DFT results

SiO2(101) (α-cristobalite, single SiOH: 4.9 nm⁻²), surface O atom (bonded to H and Si, and to Zr of the adsorbate; donating an H bond to O; 0.1 Å above the adsorbate-free surface's top heavy atom) beside the adsorbed product of the step O-Zr(NMe2)3* + O3 → O-Zr(NMe2)2(NMeCH2-OOOH)* (earlier: Zr(NMe2)4 binds at O-H and loses NMe2 as HNMe2), coverage 0.61 per nm² by PBEsol ΔSCF on r2SCAN+rVV10 geometries (remark: its lab check passed, but had no case like this; the product may have lower forms) -> O 1s binding energy (referenced to the vacuum level of the adsorbate-free surface, calibrated to one measured line) 538.41 eV, O 1s BE shift from the substrate signal 0.46 eV